First-principles data

According to HSE06@PBE, NbTaK6Se16 (space group #5) (-2% biaxial strain in the (001) plane) has a theoretical smallest direct gap of 1.795 eV.

According to PBEsol, CuCsO2 (space group #63) (+1.5% biaxial strain in the (001) plane) (remark: doubtful) has a theoretical smallest direct gap of 1.204 eV.

According to HSE06@PBE, GeSi2 (space group C2/m) (+1.5% uniaxial strain along [100]) has a theoretical smallest direct gap of 0.888 eV.

At the PBE level, CdPb2SSe2 (space group #71) shows a theoretical smallest direct gap of 0.941 eV.

According to TPSS, RbInZr2O6 (space group I-42m) (at 4 GPa) has a theoretical smallest direct gap of 1.857 eV.

According to HSE06@PBE, α-WO3 (space group #129) (-0.75% biaxial strain in the (001) plane) has a theoretical smallest direct gap of 2.230 eV. Experiment gives unstrained WO3 (P21/c) a smallest direct gap of 3.5 eV (direct optical gap, photoelectrochemical).

At the rev-vdW-DF2 level, GeBi2Sb2Te7 (space group #164) shows a theoretical smallest direct gap of 0.249 eV.

According to r2SCAN, CdMgH3F (space group #38) has a theoretical smallest direct gap of 2.915 eV.